With PBEsol, we obtain for Pb2Sn2SeTe3 in R3m (+0.5% biaxial strain in the (0001) plane) (remark: without LO-TO splitting) a maximum zone-center phonon frequency (no LO-TO splitting) of 137 cm-1.

Calculations on RbK2F3 in Immm, No. 71 with PBEsol (remark: without LO-TO splitting) yield a maximum zone-center phonon frequency (no LO-TO splitting) of 305 cm-1.

With WC, we obtain for SrAuZnGa in R3m, No. 160 (remark: without LO-TO splitting) a maximum zone-center phonon frequency (no LO-TO splitting) of 206 cm-1.

With PET-MAD-S 1.6 (machine-learned potential), we obtain for Zn2CdAl2 in I4/mmm, No. 139 (remark: without LO-TO splitting) a maximum zone-center phonon frequency (no LO-TO splitting) of 326 cm-1.